DFT results

With r2SCAN, we obtain for one Br atom captured by the Cu monovacancy in tetragonal CuAl₂ (copper dialuminide) (#140) (Br next to 6 Al and 2 Cu, one Al atom moved from its own site to a site of Cu) a lowest of the three local vibrational mode energies of Br (host atoms fixed) of 14 meV, a Br LVM energy (middle of 3 modes, fixed host) of 16 meV and an energy of the highest of the three local vibrational modes of Br in a frozen host lattice of 18 meV.